Computed values

Crystal; Symmetry; System; Method; Remark; Result
Ga-doped polar orthorhombic Hf0.5Zr0.5O2 (Pca2₁) with Ga on 12.5% of cation sites and charge-compensating vacancies on 3.12% of O sites; -; Hf14Zr14Ga4O62 SQS supercell, one configuration, matched to the polar phase's (001) plane at -2% biaxial strain, own lowest-energy orientation; r2SCAN meta-GGA; not checked against measurements; ΔE relative to the polar Pca2_1 film -19.0 meV per formula unit
molybdenum hemicarbide (Mo2C); Pbcn, No. 60; Ag impurity, element-rich limits at μ_i = μ_i(pure element) or where a vacancy formation energy reaches zero, other compounds neglected; optB86b-vdW on r2SCAN geometries; not checked against measurements; "Mo-rich equilibrium activation enthalpy of interstitial diffusion, with its most stable site as the zero of energy 4.59 eV; C-rich equilibrium activation enthalpy of interstitial diffusion, with its most stable site as the zero of energy 4.87 eV"